- Al3Ti (I4/mmm), free-standing 0.91 nm thick (112) film, D022 structure, 4 atomic layers: r²SCAN (remark: magnetic here, unlike the bulk, perhaps spuriously) separation of atomic planes 1 and 2 from the top after relaxation 2.276 Å, separation of atomic planes 2 and 3 from the top after relaxation 2.303 Å, separation of atomic planes 3 and 4 from the top after relaxation 2.276 Å
- amorphous GeSe, reaction Ge-Ge + H2S → Ge-SH + H-Ge of one molecule with one Ge-Ge bond, at one 2.59 Å bond picked for a low transition state, with the attacked Ge bonded to 3 Se and 1 Ge, and the leaving Ge to 2 Se and 2 Ge at angles of 95°, 100° and 168° to the bond, before the molecule comes: r2SCAN+rVV10 (remark: a learned potential made the glass) net Bader charge of the germanium atom under attack 0.68 e, Bader charge q(Ge) of the leaving atom 0.55 e
- germanium (Fd3̄m, no. 227), periodically ordered alloy containing 1 Sb_Ge per 16 Ge lattice sites, Ge₁₅Sb (R3m), uncharged cell, stretched in the [111] direction with all other strains free to relax: r²SCAN volume strain εV in tension at ε = 1% 0.4 %, volume strain εV in tension at ε = 2.5% 1.3 %, volume strain εV in tension at ε = 5% 2.9 %, volume strain εV in tension at ε = 7.5% 4.7 %, volume strain εV in tension at ε = 10% 6.5 %, volume strain εV in tension at ε = 12.5% 8.5 %
- anatase titanium dioxide, substitutional Co on the Ti site (CoTi), net spin moment: 3 μB for charge +2, 2 μB for charge +1, metastable defect configuration for charge +2: HSE (remark: the same atoms are lower as another defect; the host also self-traps holes; from an extrapolated curve; such barriers missed their lab check, and real ones can be far lower) classical activation energy for hole capture at charge +1, from the CC diagram 0.04 eV, Marcus hole-capture barrier, q = +1 0.04 eV
- gaseous TeHI, name: hydridoiodotellurium: binary-encounter-Bethe (BEB) theory on G0W0 levels//ωB97X-D3(BJ) (remark: not checked against measurements) 70 eV total electron ionisation (EI) cross-section 11.4 Å², 100 eV total electron ionisation (EI) cross-section 10.3 Å², 200 eV total electron ionisation (EI) cross-section 7.30 Å², 500 eV total electron ionisation (EI) cross-section 3.93 Å², 1000 eV total electron ionisation (EI) cross-section 2.30 Å²
- a-InGaO (In:Ga = 1:1), O atom (bonded to 3 In and 1 Ga at 1.85 to 2.34 Å), pristine structure from quench run 7: HSE06 on r2SCAN geometries (remark: such values missed their lab check; a learned potential made the glass) C_Q(¹⁷O) -2.69 MHz
- adsorbed 1,3-cyclohexadiene on Ru(0001) at a CH₂CHCHCH₂ precoverage of 2.0 nm⁻², 1.02 nm² cell, chd: 1,3-cyclohexadiene: optB88-vdW//rev-vdW-DF2 (remark: the same calculation in rev-vdW-DF2 missed its lab check on clean surfaces) adsorption energy ΔE_ads (exothermic negative) -1.93 eV, change in adsorption energy relative to the clean surface (positive = weaker binding) 0.36 eV
- elementary step Si₂Cl₆* → SiCl₂SiCl₃* + Cl* on the Co/Si-terminated CoSi(100) surface precovered by 2.6 acac nm⁻², 1.56 nm² cell, acac: acetylacetonate: optB88-vdW//rev-vdW-DF2 (remark: the same calculation in rev-vdW-DF2 missed its lab check on clean surfaces' barriers; getting through the layer probably has a higher barrier) intrinsic activation energy of the surface step, from the adsorbed reactant 0.68 eV, saddle-point energy with respect to the gaseous reactant -0.08 eV
- antimony telluride, Te primary knock-on atom (PKA), tetradymite structure, 6-fold coordinated by Sb, 140-atom supercell at 0 K, r2SCAN+rVV10 lattice constants, recoil ~3° from [112̄0] and 45° from a bond direction, impact parameter 0.2 Å with the Te atom 4.3 Å ahead, single trajectory at 22.6 eV recoil energy: r2SCAN molecular dynamics E_pot(t = 6.85 fs) − E_pot(perfect crystal) 0.34 eV, E_pot(t = 10.74 fs) − E_pot(perfect crystal) 0.85 eV, E_pot(t = 16.67 fs) − E_pot(perfect crystal) 2.12 eV, E_pot(t = 24.96 fs) − E_pot(perfect crystal) 4.67 eV, E_pot(t = 36.4 fs) − E_pot(perfect crystal) 8.13 eV, E_pot(t = 55.67 fs) − E_pot(perfect crystal) 10.61 eV
- one adsorbed Ti atom on a (110)-oriented Cu substrate compressed by 1.5% along both in-plane directions: GGA-PBEsol (remark: the same calculation in r2SCAN+rVV10 missed its lab check on metal adatoms) E_ads (vs. isolated atom, negative = bound) -4.612 eV
- SiH₂CH₃* on Si-terminated CoSi₂(111) at a preadsorbed EtCp coverage of 3.4 nm⁻², 1.49 nm² of surface per periodic cell: rev-vdW-DF2 (remark: the layer has a lower arrangement that the search missed) shortest Si-Co distance (adsorbate Si, surface Co) 2.24 Å, minimum Si-Si bond length between adsorbate and surface 2.51 Å, shortest H-Si distance (adsorbate H, surface Si) 1.70 Å, C–H bond length in the adsorbate 1.10 Å, C–Si bond length in the adsorbate 1.89 Å, r_max(Si–H), adsorbate-internal bonds 1.68 Å
- rock-salt magnesium oxide, vacancy–Sc complex (VMg–ScMg), q = -1: r²SCAN (remark: such values missed their lab check) average change in oxygen 1s binding energy from its perfect-crystal value for 2 atoms 1.6 Å from the defect center (initial-state approximation) -0.46 eV, average change in oxygen 1s binding energy from its perfect-crystal value for 2 atoms 2.6 Å from the defect center (initial-state approximation) 0.19 eV, average change in oxygen 1s binding energy from its perfect-crystal value for 2 atoms 2.7 Å from the defect center (initial-state approximation) -1.16 eV, initial-state ΔEB(O 1s) w.r.t. perfect crystal (avg. of 2 atoms at r = 3.4 Å from defect center, lower-valued of 2 site types at this r) -1.23 eV, O 1s BE(defective) − BE(pristine), initial state only, 2-atom mean for the higher-valued of 2 kinds of site at 3.4 Å from the defect centre 0.03 eV
- tantalum aluminum carbide Ta₂AlC (P6₃/mmc, no. 194), substitutional In on the Al site (InAl): r²SCAN (remark: not checked against measurements) In impurity formation energy, referenced to bulk In and bulk Al 0.72 eV
- MoO₂Cl₂/GaAs(100)-(2×2), As dimers with one H apiece, molecular adsorbate, areal density 0.78 nm⁻²: HSE06-D3//r2SCAN+rVV10 (remark: not checked against measurements) adsorbate binding energy Eb (more negative = stronger binding) -1.13 eV
- additional B atom in a-TiN, mean of per-cell values, not corrected for tunneling: r2SCAN + harmonic transition-state theory (remark: not checked against measurements; the glass itself settled at a site, which makes this unsure; a most stable site has a host atom moved to another place, and a lower one may have been missed; an unconverged hop may be higher; for H in metallic glasses such barriers are mostly above the measured ones; a learned potential made the glass; may be off by several orders of magnitude) log₁₀[D(25 °C)/(m²/s)] -51.3, log₁₀[D(100 °C)/(m²/s)] -42.3, log₁₀[D(400 °C)/(m²/s)] -26.5
- SnO₂(110) (rutile, P4_2/mnm, clean surface), etch step SF4(g) → F (on 1 Sn) + SF3 (on 1 O) (SF4 breaking its S-F bond), computational cell spanning 1.29 nm² in the surface plane: r2SCAN+rVV10 (remark: not checked against measurements; no saddle was found; sensitive to the slab's thickness) E_act (measured from the beginning of the reaction pathway) 0.00 eV
- silicon-I, Co–Sn complex (Coᵢ–Sn_Si), charge +1, spin 1, about C2v symmetry, nucleus: Si with 4 Si at 2.35 to 2.36 Å, 4.48 Å from the atom with the most spin, mean of 2 alike: PBEsol on HSE06 geometries (remark: the isotropic part lacks core polarization) isotropic ²⁹Si hyperfine parameter A_iso -2.80 MHz, b(²⁹Si) (A∥ = a + 2b) -0.81 MHz
- Ni3Si (Pm-3m), P migration by the interstitial mechanism, on the way P takes a site of Ni and pushes that atom out, under 1 bar of P2, as if the solution stayed dilute and no compound formed: r2SCAN + harmonic transition-state theory (remark: not checked against measurements; the small cell strains the interstitial, raising its energy; the small cell strains the saddle, raising its energy; one saddle of the network is mostly a move of host atoms, with an assumed prefactor; one hop wasn't confirmed by a DFT saddle, so a barrier may be higher) common logarithm of the permeability coefficient in atoms per metre per second at 100 °C -17.3, common logarithm of the permeability coefficient in atoms per metre per second at 400 °C -1.8, common logarithm of the permeability coefficient in atoms per metre per second at 800 °C 5.5
- carbon (Fd3̄m, no. 227), O–O complex (OC–OC), charge -1, spin 1/2, about Cs symmetry, nucleus: C with 4 C at 1.49 to 1.55 Å, 1.49 Å from the atom with the most spin: r2SCAN on HSE06 geometries N↑ − N↓ in the atom's Voronoi cell -0.009 electrons
- dissociation of adsorbed CH₃CH(CH₃)OH to adsorbed CH₃CH(CH₃)O and H on Ir(111) with 3.1 preadsorbed acetylacetonate ligands per nm², 1.61 nm² cell, acac: acetylacetonate: optB88-vdW//rev-vdW-DF2 (remark: the same calculation in rev-vdW-DF2 missed its lab check on clean surfaces' barriers; the layer has a lower arrangement that the search missed; the search may have missed a lower arrangement of the layer; it binds differently on the clean surface; the clean surface's cell may differ in width) change in transition-state energy from the clean surface, with both energies relative to the gas 0.61 eV
- 4H-SiC (P63mc), As on Si's site next to P on C's site, on the hexagonal site of C and the quasi-cubic site of Si, net spin 0 μB at charge +2 and 1 μB at charge +1, in a metastable form at charge +2: DD-r2SCAN (remark: the same atoms are lower as another defect; one charge is never the lowest (negative U); the pair isn't bound at some charges) mass-weighted displacement ΔQ between charge states +2 and +1 2.27 amu^½ Å, largest single-atom relaxation between charge states +2 and +1 0.23 Å
- amorphous oxide with a metal composition of In:Ga:Zn = 1:4:1, O atom (bonded to 3 Ga; 2.95 Å from the defect) at interstitial H (charge +1; as a hydroxyl; nearest metals Ga at 2.4 Å, Ga at 2.4 Å, Ga at 2.8 Å, Zn at 2.9 Å and Ga at 3.0 Å): r²SCAN (remark: not checked against measurements; a learned potential made the glass; without the cell's charged background, about 0.2 eV higher per unit of positive charge; with the core hole its sign may differ) initial-state O 1s core-level binding energy shift relative to the O average in the defect-free film 0.79 eV, change in the atom's initial-state O 1s binding energy on introducing the defect -0.09 eV
- aqueous species Hg(C₃H₂O₄)₂(H₂O)²⁻, distorted seesaw, singlet, ligand bound by 3 carboxyl O; ligand, in any protonation state: malonate: ωB97M-V/SMD//B3LYP-D4 with no outer waters highest occupied molecular orbital (HOMO) energy -9.653 eV, E(LUMO) (may correspond to a diffuse state) 0.333 eV, implicit-solvent free energy of solvation -704.1 kJ/mol, electric dipole moment with respect to the center of mass 7.95 D
- AlCl₃ adsorbed on (110)-oriented, Al/Ni-terminated NiAl after prior adsorption of 3.2 CH₂CHCH₂ per nm², 0.94 nm² of surface per periodic cell: rev-vdW-DF2 total net Bader charge summed over the adsorbate atoms -0.22 e, work function shift upon adsorption 1.08 eV, highest harmonic vibrational frequency of the adsorbate 432 cm^-1